Computed values

DFT (PBEsol) gives Hf2Cu2Si2AsP (space group P4mm) an intrinsic resistivity at 300 K of 16.2 micro-ohm cm.

HISS predicts that ordered In₀.₇₅Ga₀.₂₅As (space group Pmm2, No. 25) has a V/N of 26.4 Å^3/atom.

hybrid DFT (HSE06) gives Hg₂S₅Te₂Zn₅ (space group R3m, No. 160) a calculated band gap of 0.65 eV.

DFT (r2SCAN) gives AgAu₃In₈ (space group Pm3̄m, No. 221) a ΔHf of -0.24 eV atom⁻¹.

DFT (PBEsol) predicts that La4N2Se3 (space group C2/c) has a V/N of 24.5 Å^3/atom.

r2SCAN+SOC predicts that Ga₂In₂NSb₃ (space group P3m1, No. 156) (+1.2% shear, axes [112̄0] and [0001]) has a N(E) within ~0.2 eV of EF of 0.129 states/eV per atom.

hybrid DFT (HSE06) gives SnSiGe2 (space group P-4m2) a calculated minimum direct band gap of 0.724 eV.

PBEsol+DMFT gives AgFe₂IO₆ (space group R3, No. 146) a largest long-lived d-shell local moment in the paramagnetic state of 4.702 Bohr magnetons and a largest unscreened (instantaneous) d-shell local moment of 4.730 Bohr magnetons.

DFT (PBEsol) predicts that ordered Hf₀.₅Ti₁.₅MoPt (space group I4mm, No. 107) ((110) biaxial strain, ε = +1.2%) (remark: without LO-TO splitting) has a highest Γ-point phonon frequency of 291 cm⁻¹.

MS0 predicts that SrZnAgSn2 (space group I-4m2) (on the lattice of SrMgAgSn2) has a N(E) within ~0.2 eV of EF of 0.227 states/eV per atom.

SevenNet-l3i5 (machine-learned potential) predicts that ordered Ag₂Si₀.₅Ge₀.₅Te₃ (space group Cm, No. 8) has a V/N of 31.8 Å^3/atom.

DFT (r2SCAN) gives ordered Mg₀.₅Zn₁.₅Cu (space group P6/mmm, No. 191) a calculated band gap of 0.00 eV.